Calculations on a C atom (in C5H12CuNO; bonded to 3 H and C) of the adsorbed product of the step O-H* + Cu(dmap)2 → O-Cu(dmap)* + Hdmap (dmap = 1-dimethylamino-2-propoxo) on α-cristobalite SiO2(101) surface with 4.9 single silanol groups per nm² (adsorption density 0.61 nm⁻²) with r²SCAN ΔSCF on r²SCAN+rVV10 geometries (remark: its lab check passed, but had no case like this; the product may have lower forms) yield a C 1s binding energy (referenced to the vacuum level of the adsorbate-free surface, calibrated to one measured line) of 290.91 eV.
Calculations on a C atom (bonded to 3 C) of intact adsorbed (1,5-cyclooctadiene)(ethylcyclopentadienyl)iridium on bare Ir(111) (coverage 0.63 per nm²) with PBEsol ΔSCF on r²SCAN+rVV10 geometries (remark: its lab check passed, but had no case like this; partly dissociated, with a bond stretched by over 18%; a charge-transfer final state, so the main line may lie higher) yield a C 1s core-level binding energy (CLBE, Fermi-level reference, aligned to one measured peak) of 283.46 eV.
With PBEsol ΔSCF on r²SCAN+rVV10 geometries, we obtain for a C atom (in a molecule with no bond to the surface; bonded to 4 C; C-C 1.53 to 1.54 Å) of intact adsorbed 2,2,6,6-tetramethyl-3,5-heptanedione (enol) on hydroxylated α-Al2O3(0001) (15.3 bridging OH/nm²) (adsorption density 0.73 nm⁻²) (remark: its lab check passed, but had no case like this) a C 1s binding energy (referenced to the vacuum level of the adsorbate-free surface, calibrated to one measured line) of 290.31 eV.
Calculations on a C atom (in C4H10AlO; bonded to 3 H and C; one of 2 alike) of the adsorbed product of the step O-H* + AlMe2(OiPr) → O-AlMe(OiPr)* + CH4 on hydroxylated wz-ZnO(0001) (5.6 μ-OH nm⁻²) (adsorption density 0.92 nm⁻²) with PBEsol ΔSCF on r²SCAN+rVV10 geometries (remark: its lab check passed, but had no case like this; the slab has an unscreened polarization field; the slab's own field lowers the top's lines by roughly 0.2 eV against the substrate's; the product may have lower forms) yield a C 1s binding energy (referenced to the vacuum level of the adsorbate-free surface, calibrated to one measured line) of 288.29 eV.
With HSE06 ΔSCF on r²SCAN+rVV10 geometries, we obtain for a C atom (in C2H5O; bonded to 2 H, O and C) of reacted EtOH (split into C2H5O (on Hf) and H (on O)) on bare a-HfO2 surface (adsorption density 0.84 nm⁻²) (remark: its lab check passed, but had no case like this; one small patch, and a learned potential made the glass; other products may be lower) a C 1s binding energy (referenced to the vacuum level of the adsorbate-free surface, calibrated to one measured line) of 291.67 eV.
With PBEsol ΔSCF on r²SCAN+rVV10 geometries, we obtain for a C atom (in C3H9Si; bonded to 3 H and Si; one of 3 alike) of the adsorbed product of the step N-H* + SiMe3(NMe2) → N-SiMe3* + HNMe2 on θ-TaN(0001), with a full layer of NH in the places of the next N (adsorption density 1.12 nm⁻²) (remark: its lab check passed, but had no case like this; an idealized termination; the program warned about the relaxation's electronic state; the slab is probably too thin, so it may be 0.4 eV off; the product may have lower forms; the hole is probably overscreened in this small cell) a C 1s core-level binding energy (CLBE, Fermi-level reference, aligned to one measured peak) of 284.64 eV.
With PBEsol ΔSCF on r²SCAN+rVV10 geometries, we obtain for a C atom (bonded to H, 2 C and Ru; one of 9 alike) of intact adsorbed RuCp2 on clean Ge(100)-p(2×2) with buckled dimers (adsorption density 0.78 nm⁻²) (remark: its lab check passed, but had no case like this; partly dissociated, with a bond stretched by over 18%) a C 1s binding energy (referenced to the vacuum level of the adsorbate-free surface, calibrated to one measured line) of 289.73 eV.